1. polar orthorhombic (Pca21) HfO2 with Sn on 6.25% of the cation sites, (111) film at -2% biaxial strain, one quasi-random Hf30Sn2O64 cell, uniform polarization reversal with the polar and spacer layers swapping roles: HSE06 on r²SCAN+rVV10 geometries (remark: not checked against measurements; may be too low, as this method's own top may lie elsewhere; another path to the same state is lower) polarisation switching barrier 37.7 meV per formula unit
2. amorphous In-Ga-Zn oxide (In:Ga:Zn = 2:1:1), Zn atom (neighbours O at 1.96, 2.02, 2.03 and 2.29 Å; H at 1.84 Å; nearest metal Ga at 2.88 Å; 1.77 Å from the defect) at an O vacancy holding one H (charge +1; as H on metal; the missing O was bonded to 1 In, 2 Ga and 1 Zn; nearest metals Ga at 1.8 Å, Zn at 1.8 Å, In at 2.2 Å, Ga at 2.9 Å and In at 3.7 Å): LAK ΔSCF on r²SCAN geometries (remark: not checked against measurements; a learned potential made the glass; without the cell's charged background, about 0.2 eV higher per unit of positive charge) XPS chemical shift ΔE_b of the Zn 2p level relative to its mean in the defect-free film 0.42 eV
3. otherwise clean Ge(001)-2×1, strained by −3.0% in its plane, reaction SiH3* → SiH2* + H* (decomposition of an adsorbed fragment; the group's H moves to a surface Ge atom that is three or more bonds from its site, and its Si atom bonds to a surface Ge atom that is two bonds from its site) at the two atoms of one dimer (Ge-SiH3 and Ge-H), 2.41 nm² cell: HSE06-D3(BJ)//r²SCAN+rVV10 (remark: not checked against measurements; a state with two lone dangling bonds may have a lower, spin-polarized form) reaction energy 0.27 eV
4. C (Fd-3m), N on C's site next to a vacancy of C, charge 0, spin 1/2, about Cs symmetry, nucleus: C with 4 C at 1.53 to 1.55 Å, 4.41 Å from the atom with the most spin: HSE06 (remark: may be spin-contaminated) smallest-magnitude principal component of the carbon-13 HFC tensor -22.4 MHz, intermediate-magnitude principal value of the ¹³C hyperfine tensor -22.7 MHz, largest-magnitude principal component of the carbon-13 HFC tensor -34.8 MHz, core polarisation term of the ¹³C isotropic HFCC 4.16 MHz
5. titanium tantalum nitride (TiTaN2) (I41/amd, no. 141), diffusion of N-site Ga via N vacancies, an ordered alloy: r²SCAN Bader charge on Ga at the saddle point -1.21 e, m_Ga at the TS 0 μ_B, relaxation volume at the saddle point 15.5 Å3, shortest Ga-Ti interatomic distance at the saddle point 2.32 Å, shortest Ga-Ta interatomic distance at the saddle point 2.37 Å, shortest Ga-N interatomic distance at the saddle point 2.92 Å
6. amorphous In-Ga-Zn oxide (In:Ga:Zn = 1:3:6), In atom (bonded to 5 O; 3.54 Å from the defect) at an O vacancy (charge 0; the missing O was bonded to 1 Ga and 3 Zn; nearest metals Ga at 1.4 Å, Zn at 1.7 Å, Zn at 1.8 Å, Zn at 2.5 Å and Zn at 3.5 Å): r²SCAN (remark: such values missed their lab check, which had only other elements; a learned potential made the glass; the sign means little, as η is near 1) ¹¹⁵In quadrupole coupling C_Q (eQV_zz/h) -140 MHz, electric-field-gradient (EFG) asymmetry η 0.99
7. AlN(0001) with 3/4 ML of F (1 ML = one per top-layer Al atom), surface Al atom (bonded to 3 N and F; 1.8 Å below the adsorbate-free surface's top heavy atom; one of 3 alike) beside reacted SiMe3Cl (split into C3H9Si (on F) and Cl (on Al)), coverage 1.00 per nm²: HSE06 ΔSCF on r²SCAN+rVV10 geometries (remark: its lab check passed, but had no case like this; the slab has an unscreened polarization field; the slab's own field lowers the top's lines by roughly 0.55 eV against the substrate's; its calibration, in a metal, may not carry over; other products may be lower) Al 2p3/2 core ionization energy (relative to the vacuum level of the surface with no adsorbate, calibrated using one experimental peak) 81.02 eV
8. Si(100)-2×1 slab with one NH2 on every dimer atom on one side of the row and one H on every dimer atom on the other, reaction N-H* + Si2Cl6 → N-Si(SiCl3)Cl2* + HCl (first ligand exchange; SiCl3 = trichlorosilyl), 1.18 nm² cell: r²SCAN+rVV10 (remark: this method missed its lab check on barriers) energy of the transition state with respect to the infinitely separated reactants -0.33 eV, transition-state energy relative to the adsorbed products 0.70 eV
9. WN (Pm-3m), Be migration by the interstitial mechanism: optB86b-vdW on r²SCAN geometries (remark: not checked against measurements) migration energy for three-dimensional diffusion 5.90 eV, solution energy at the highest saddle point, relative to bulk Be 4.89 eV
10. Zn_Hf defect near the interface between amorphous HfO2 and the amorphous InGa3Zn2O8 beneath it, 1.7 Å into the amorphous HfO2 from interface 1, at a site bonded to 6 O: HSE06 (remark: one site in one model; involves a charge at which the stack's own anions bond to each other; not converged with the cell's size; this method missed its lab check) thermodynamic transition level ε(0/-2) relative to the valence band maximum of amorphous InGa3Zn2O8 2.15 eV, thermodynamic transition level (0/-2), energy below the conduction band minimum of amorphous InGa3Zn2O8 0.71 eV, thermodynamic transition level ε(0/-2) relative to the valence band maximum of amorphous HfO2 1.60 eV, thermodynamic transition level (0/-2), energy below the conduction band minimum of amorphous HfO2 3.95 eV
11. amorphous indium gallium zinc oxide with an atomic ratio of In:Ga:Zn = 3:1:1, O atom (neighbours Zn at 2.01 Å (which has 4 O), In at 2.12 Å (5 O), In at 2.15 Å (5 O), In at 2.18 Å (5 O)), defect-free, quenched sample 6, 1 eV broadening, energy scale calibrated to ZnO's measured peak: LAK with a full core hole on r²SCAN geometries (remark: not checked against measurements; a learned potential made the glass) maximum cross-section σ_max of the 1st of 2 O K-edge absorption peaks 1.22 Mb, absolute height of the 2nd of 2 peaks in the oxygen K-edge absorption spectrum 0.64 Mb
12. Ga-Zn-O in the amorphous phase (Ga:Zn at. ratio 1:5), Ga atom (neighbours O at 1.81, 1.82, 1.86 and 1.87 Å; nearest metal Zn at 2.91 Å), defect-free, quenched sample 6: HSE06 ΔSCF on r²SCAN geometries (remark: not checked against measurements; a learned potential made the glass) XPS chemical shift ΔE_b of the Ga 2p level relative to its mean in the defect-free film -0.15 eV
13. V_S–2F complex near the a-HfO2/monolayer MoS2 interface, 1.5 Å into the monolayer MoS2 from interface 1: HSE06+D3(BJ) (remark: one site in one model; not checked against measurements) passivation ΔE referenced to molecular F2, midgap Fermi level of single-layer MoS2, negative if exothermic -6.91 eV, passivation reaction energy (negative if exothermic) from 2 HF, releasing H2 (Fermi level at mid-gap of monolayer MoS2) -1.10 eV
14. gaseous NbCl5(C2H4)⁻, doublet, anion of: pentachloro(ethylene)niobium: ωB97X-D3(BJ) zero-point vibrational energy 1.646 eV
15. N diffusion along the coincidence interface of Ru(0001) with β-Si3N4(0001), matched at 25:3 surface cells, rotated by 30°, Si3N4 strained by 2.6% and 2.6%: RPBE (remark: the same calculation in r2SCAN missed its lab check; an idealized interface) activation enthalpy of diffusion in the [2-1-10] direction, including any defect formation enthalpy 2.41 eV, activation enthalpy of diffusion in the [01-10] direction, including any defect formation enthalpy 2.41 eV, activation energy in the easiest direction minus the bulk value 1.53 eV, segregation-corrected activation energy difference, Q_gb + E_seg − Q_bulk (easiest direction) -0.66 eV
16. the aqueous cleavage of the Si-N bond of SiF3-N(SiH3)2 (a cluster model of silicon nitride) by HF2⁻, 6 further explicit waters, etchant at 1 mol/L, associative path: r²SCAN-D4/SMD//B3LYP-D4 (remark: this method missed its lab check; rough, as its top isn't a saddle; ωB97M-V's Si-N barriers are far below those from measured etch rates) Gibbs free energy barrier at 25 °C (largest rise from the reactants or any preceding minimum) 39.2 kJ mol⁻¹, base-10 logarithm of the per-bond Eyring rate in s⁻¹ at 25 °C and an etchant concentration of 1 mol L⁻¹ 5.9
17. In-Zn-O in the amorphous phase (In:Zn at. ratio 1:3), O atom (bonded to 2 In and 2 Zn; 3.41 Å from the defect) at an O vacancy (charge +2; the missing O was bonded to 1 In and 3 Zn; nearest metals Zn at 2.1 Å, Zn at 2.1 Å, In at 2.5 Å, Zn at 2.8 Å and In at 3.3 Å): HSE06 on r²SCAN geometries (remark: such values missed their lab check; a learned potential made the glass) ¹⁷O quadrupole coupling constant (C_Q) 2.78 MHz
18. gas-phase oxidative addition Rh(MeCp) + CH4 → RhH(MeCp)(CH3): ωB97M-V//ωB97X-D3(BJ) quantum tunnelling correction factor at 100 °C from the Eckart model for the singlet pathway's highest transition state 1.4, quantum tunnelling correction factor at 200 °C from the Eckart model for the singlet pathway's highest transition state 1.2, quantum tunnelling correction factor at 300 °C from the Eckart model for the singlet pathway's highest transition state 1.1, quantum tunnelling correction factor at 400 °C from the Eckart model for the singlet pathway's highest transition state 1.1
19. Sc-O bond-breaking step in wet etching of Sc2O3 (modeled by the ScCl2(H2O)-OSc(OH)2(H2O) cluster) by liquid water, 3 further explicit waters, in pure water, hydrolysis: B3LYP-D4/C-PCM (remark: this method missed its lab check; the metal has fewer neighbors than in many solids, so may react far more easily than its film; the metal may hold too few waters; ωB97M-V's barriers on metals are below measured ones; forms with a further bridge, which can be much lower, were left out) Gibbs free energy rise ΔG (25 °C, between the two barrier-defining points of ωB97M-V) 52.7 kJ mol⁻¹
20. atomic H adsorbed on Si-terminated IrSi(011) (axes b < a < c) precovered with 15.3 Si per nm², 1.57 nm² cell: RPBE//rev-vdW-DF2 (remark: the same calculation in rev-vdW-DF2 missed its lab check on clean surfaces; the surface itself rearranges; the layer is metastable) ΔE_f (vs. H2(g)) -0.68 eV, ΔE_ads relative to the clean surface (positive = weaker adsorption) -0.45 eV
21. In-Ga-O in the amorphous phase (In:Ga at. ratio 3:1), O atom (bonded to 3 In; to 4 In without the defect; 3.32 Å from the defect) at interstitial H (charge -1; as a hydroxyl; nearest metals In at 2.5 Å, In at 2.5 Å, In at 2.8 Å, In at 3.0 Å and In at 3.3 Å): r²SCAN (remark: such values missed their lab check; a learned potential made the glass; it may ionize in a larger cell; metals trap two of the electrons, and in HSE06 such forms are almost never as stable as charge +1; includes a lasting rearrangement of the glass; the sign means little, as η is near 1) ¹⁷O quadrupole coupling constant (C_Q) -2.86 MHz, electric-field-gradient (EFG) asymmetry η 0.99
22. beta-Si3N4 (P63/m), C on Si's site next to Hf on Si's site, net spin 1 μB at charge -1 and 0 μB at charge -2: HISS (remark: it has rearranged away from the named sites; such values missed their lab check) vertical transition energy for radiative electron capture, initial charge state -1 0.24 eV, vertical photoionization energy for electron emission from charge state -2 5.45 eV, vertical luminescence energy for valence-band hole capture, initial defect charge -2 1.17 eV, vertical valence-band-to-defect transition energy, initial charge -1 6.38 eV
23. attack of HF2⁻ in water that breaks the Si-Si bond of Si(OSiH3)(SiH3)2-SiH3 (a model cluster for native-oxide-covered silicon), 3 further explicit waters, etchant at 1 mol/L, associative path: PBE0-D3(BJ)/SMD//B3LYP-D4 (remark: this method missed its lab check; the change with temperature is unreliable) base-10 logarithm of the per-bond Eyring rate in s⁻¹ at 80 °C and an etchant concentration of 1 mol L⁻¹ -1.6
24. hydroxylated wurtzite ZnO(0001), with 5.6 bridging OH per nm², C atom (in C6H15InN; bonded to 3 H and N; one of 2 alike) of the adsorbed product of the step O-H* + InMe2(dmp) → O-InMe(dmp)* + CH4 (dmp = 3-dimethylaminopropyl), coverage 0.92 per nm²: PBEsol ΔSCF on r²SCAN+rVV10 geometries (remark: not checked against measurements; the slab has an unscreened polarization field; the product may have lower forms) core-level C 1s binding-energy shift (relative to C bonded to 3 H and N in gaseous InMe2(dmp)) -2.32 eV